DFT results

At the DFT (PBEsol) level, Hg2STe (R3m) (on the lattice of Cd2STe) shows a wavenumber of the lowest-lying optical phonon at the Brillouin zone centre (negative if imaginary) of 17.03 cm^-1.
At the DFT-LDA level, MgZnO2 (P4/mmm) shows a wavenumber of the lowest-lying optical phonon at the Brillouin zone centre (negative if imaginary) of 189.2 cm^-1 and a mean high-frequency relative permittivity of 4.145.
According to SevenNet-l3i5 (machine-learned potential), CuSbSe$_2$ (No. 160) has a wavenumber of the lowest-lying optical phonon at the Brillouin zone centre (negative if imaginary) of -25.73 cm^-1.
According to DFT (PBEsol), a sheet of WSSe (under an in-plane biaxial strain of -2%) has a wavenumber of the lowest-lying optical phonon at the Brillouin zone centre (negative if imaginary) of 204.0 cm^-1.
At the GFN1-xTB (tight binding) level, ordered In$_{0.5}$Ga$_{0.5}$P$_{0.5}$As$_{0.5}$ (No. 156) (under an applied pressure of 2 GPa) shows a wavenumber of the lowest-lying optical phonon at the Brillouin zone centre (negative if imaginary) of 32.11 cm^-1.
At the DFT-LDA level, 2H-GaSb shows a wavenumber of the lowest-lying optical phonon at the Brillouin zone centre (negative if imaginary) of 35.99 cm^-1.
According to PBE+D3(BJ), ordered Ga$_{0.5}$Al$_{0.5}$Sb (No. 115) has a wavenumber of the lowest-lying optical phonon at the Brillouin zone centre (negative if imaginary) of 54.54 cm^-1.
At the DFT (PBEsol) level, Y$_2$F$_3$Cl$_3$ (No. 187) shows a wavenumber of the lowest-lying optical phonon at the Brillouin zone centre (negative if imaginary) of -152.9 cm^-1.